DFT results

| Compound | Symmetry | Case | Method | Remark | Result |
|---|---|---|---|---|---|
| polar o-ZrO2 co-doped on the cation sublattice with Lu (6.25%) and Ta (6.25%) | - | zero stress, one Zr28Lu2Ta2O64 special quasirandom structure (SQS) | HSE06 on r2SCAN+rVV10 geometries | not checked against measurements | calculated band gap (counting any defect levels) 5.27 eV |
| perovskite phase of BaTiO3 | - | (111) film, 0% epitaxial strain, Cm phase | HSE06 on r2SCAN+rVV10 geometries | not checked against measurements; functionals give different space groups | calculated band gap 3.83 eV |
| layered hexagonal AlN doped with 33.3 cat% Nd, held flat | - | zero stress, one Al32Nd16N48 special quasirandom structure (SQS) | HSE06 on r2SCAN+rVV10 geometries | this method missed its lab check; 4f levels left out | calculated band gap (counting any defect levels) 2.20 eV |
| perovskite BaSnO3 | - | (001) film at +3% biaxial strain, space group Fmmm | DD-PBE0 on r2SCAN+rVV10 geometries | not checked against measurements; its symmetry isn't settled | calculated band gap 2.21 eV |
| molybdenum trifluoride | R-3c | - | r2SCAN+rVV10//rev-vdW-DF2 | has imaginary modes; open d shells are described poorly without a U; on a k-mesh that can miss the band edges | calculated band gap 2.58 eV |
| α-PbO2-structured TiO2 with 1 Zn replacing Ti and 1 vacant O site for every 16 formula units | - | space group P1, fully optimized lattice, most stable atomic arrangement found | HSE06 on r2SCAN+rVV10 geometries | not checked against measurements; the α-PbO2-type cell's phonons weren't tested | calculated band gap 4.18 eV |
| layered hexagonal (held flat) AlN with Gd on 8.33% of the cation sites | - | clamped to the wurtzite phase's (0001) plane at -3% biaxial strain, one quasi-random Al44Gd4N48 cell | HSE06 on r2SCAN+rVV10 geometries | this method missed its lab check; 4f levels left out | calculated band gap (counting any defect levels) 3.39 eV |
| Hf0.5Zr0.5O2:Er (18.8 cat%) in the monoclinic P21/c phase with compensating V_O on 4.69% of sites | - | zero stress, one Hf13Zr13Er6O61 special quasirandom structure (SQS) | DFT-PBEsol | not checked against measurements; 4f levels left out | calculated band gap (counting any defect levels) 3.63 eV |
| rock salt AlN with compensating vacancies on 2.08% of the cation sites and compensating vacancies on 2.08% of the N sites | - | Al47N47 supercell, zero stress | HSE06 on r2SCAN+rVV10 geometries | this method missed its lab check | calculated band gap (counting any defect levels) 2.32 eV |
| ZrO2:Cr (12.5 cat%) in the monoclinic P21/c phase with compensating V_O on 3.12% of sites | - | zero stress, one Zr28Cr4O62 special quasirandom structure (SQS) | DFT-HSE06 | not checked against measurements | calculated band gap (counting any defect levels) 3.79 eV |
| monoclinic (P21/c) Hf0.5Zr0.5O2 with Gd on 6.25% of the cation sites and compensating vacancies on 1.56% of the O sites | - | clamped to the polar phase's (001) plane at 0% biaxial strain, in its own lowest orientation, one quasi-random Hf15Zr15Gd2O63 cell | DFT-r2SCAN | not checked against measurements; 4f levels left out | calculated band gap (counting any defect levels) 4.30 eV |
| an antiparallel bilayer of PtSe2 in AbC AcB stacking | - | under a vertical pressure of 8 GPa, sites lettered from the bottom, anions in capitals | DFT (LDA) | not checked against measurements | calculated band gap 0.23 eV |
| monoclinic (P21/c) Hf0.5Zr0.5O2 with Mg on 6.25% of the cation sites and compensating vacancies on 3.12% of the O sites | - | stress-free, one quasi-random Hf15Zr15Mg2O62 cell | DFT-HSE06 | not checked against measurements | calculated band gap (counting any defect levels) 5.27 eV |
| Ce-substituted Hf0.25Zr0.75O2 with the tetragonal P42/nmc structure and an Ce cation fraction of 3.12% | - | zero stress, one Zr24Hf7CeO64 special quasirandom structure (SQS) | DFT-PBEsol | not checked against measurements | calculated band gap (counting any defect levels) 2.50 eV |
| tetragonal P42/nmc HfO2 with Al substituting 6.25% of the cation sites and charge-compensating vacancies on 1.56% of the O sites | - | in-plane cell vectors of the polar phase's (001) plane scaled by +2% biaxial strain, own orientation of lowest energy, one special quasi-random Hf30Al2O63 cell | r2SCAN+rVV10 | not checked against measurements; the tetragonal cell is distorted, and is tetragonal only on average | calculated band gap (counting any defect levels) 4.75 eV |
| monoclinic ZrO2, space group P21/c, with Ti substituted on 6.25% of the cation sublattice | - | in-plane cell vectors of the polar phase's (111) plane scaled by 0% biaxial strain, own orientation of lowest energy, one special quasi-random Zr30Ti2O64 cell | DFT (LDA) | not checked against measurements; the monoclinic phase is strongly distorted | calculated band gap (counting any defect levels) 3.38 eV |
| antipolar orthorhombic (Pbca) Hf0.5Zr0.5O2 with Al on 6.25% of cation sites, compensating vacancies on 1.56% and uncompensated vacancies on 3.12% of O sites | - | zero stress, one Hf15Zr15Al2O61 special quasirandom structure (SQS) | DFT-r2SCAN | not checked against measurements | calculated band gap (counting any defect levels) 1.48 eV |
| polar orthorhombic (Pca21) Hf0.5Zr0.5O2 with Ba on 3.12% of the cation sites and compensating vacancies on 1.56% of the O sites | - | (111) film at +3% biaxial strain, one quasi-random Zr16Hf15BaO63 cell | HSE06 on r2SCAN+rVV10 geometries | not checked against measurements | calculated band gap (counting any defect levels) 5.34 eV |
| tetragonal P42/nmc ZrO2 with Tm substituting 18.8% of the cation sites and charge-compensating vacancies on 4.69% of the O sites | - | zero stress, one Zr26Tm6O61 special quasirandom structure (SQS) | r2SCAN+rVV10 | not checked against measurements; nearer to cubic than to tetragonal; 4f levels left out | calculated band gap (counting any defect levels) 4.27 eV |
| Pca21-phase ZrO2 with silicon on 3.12% of its cation sites and charge-uncompensated vacancies on 1.56% of its O sites | - | zero stress, one Zr31SiO63 special quasirandom structure (SQS) | DFT-HSE06 | not checked against measurements | calculated band gap (counting any defect levels) 2.01 eV |
| 4-layer stack of InSe in AbbA CaaC AbbA BccB stacking | - | site order: bottom to top, uppercase = anion | rev-vdW-DF2 with spin-orbit coupling | not checked against measurements | calculated band gap 0.58 eV |
| MoS2-WS2-MoS2 sandwich structure with AbA-CaC-AbA stacking order | - | stacking notation starts at the bottom, capitals mark anions, common in-plane lattice imposed on the layers | r2SCAN+rVV10 | not checked against measurements | calculated band gap 1.12 eV |
| tetragonal (P42/nmc) Hf0.5Zr0.5O2 with La on 6.25% of the cation sites and compensating vacancies on 1.56% of the O sites | - | clamped to the polar phase's (111) plane at -1% biaxial strain, in its own lowest orientation, one quasi-random Hf15Zr15La2O63 cell | DFT-PBEsol | not checked against measurements; the tetragonal cell is distorted, and is tetragonal only on average | calculated band gap (counting any defect levels) 4.02 eV |
| polar orthorhombic (Pca21) ZrO2 with uncompensated vacancies on 3.12% of the O sites | - | stress-free, Zr32O62 cell | DFT (LDA) | not checked against measurements | calculated band gap (counting any defect levels) 1.25 eV |